DFT results

Formula  Space group  System  Method  Remark  Result
Ba2IrO4  I4/mmm  +1% biaxial strain in the (110) plane, other dimensions held  HSE06  without LO-TO splitting  ω_max(Γ) 559 cm-1
ordered Rb₀.₅Na₀.₅TlSi  P4mm  -  r2SCAN  -  enthalpy of formation 0.2 eV atom⁻¹
Rb₂WOCl₅  I4mm  uniaxial ε_[001] = +1.5%, ε⊥ = 0  PBEsol  -  electronic DOS in a window of about ±0.2 eV centered on the Fermi energy 0.414 states/eV per atom; strain energy 0.368 meV atom⁻¹; axial stress under uniaxial loading (tensile positive) 0.293 GPa
AuPd3In2  Amm2  -  MACE-MPA-0 (machine-learned potential)  -  enthalpy of formation -0.4 eV atom⁻¹